crystal & system & method & remark & result \\
\hline
p(2×2)-reconstructed Si(100) (initially bare, buckled dimers) after an uptake of 13.5 F atoms nm⁻² & one impact of a neutral 25 eV Xe atom, along the normal, aimed 0.1 Å from the highest Si atom, closest distance of the line 1.30 Å to F 0.8 Å above the top and 1.50 Å to F 0.6 Å above the top, with the slab at 0 K, depths taken from the host's highest atom, positive beneath, negative above & r2SCAN molecular dynamics & one trajectory, not a mean & lattice kinetic energy of the slab at time 592.7 fs 3.91 eV \\
monoclinic-phase HfO2(-111) without adsorbates & one impact of a neutral 50 eV Ne atom, normally incident, aimed 0.80 Å from O at depth 1.2 Å and 1.59 Å from Hf at depth 1.2 Å, substrate temperature 0 K, depths relative to the highest substrate atom, negative above it & r2SCAN molecular dynamics & one trajectory, not a mean & lattice kinetic energy of the slab at time 16.7 fs 15.60 eV; lattice kinetic energy of the slab at time 22.2 fs 16.54 eV; lattice kinetic energy of the slab at time 93.9 fs 21.87 eV; lattice kinetic energy of the slab at time 212.1 fs 17.50 eV; lattice kinetic energy of the slab at time 327.9 fs 13.45 eV; lattice kinetic energy of the slab at time 513.9 fs 12.18 eV \\